With DD-PBE0 on HSE06 geometries, we obtain for Ti_Hf-Si_Hf in hafnium dioxide in Pca2_1 (charge +1, spin 1/2, about C1 symmetry, nucleus: Hf with 7 O at 2.00 to 2.47 Å, 2.47 Å from the atom with the most spin) (remark: a lower, rearranged state exists; the electron may be partly the host's own; the isotropic part lacks core polarization) an A_iso(¹⁷⁷Hf) of -4.89 MHz and an axial part (A∥ − A_iso)/2 of the ¹⁷⁷Hf hyperfine tensor of -0.10 MHz.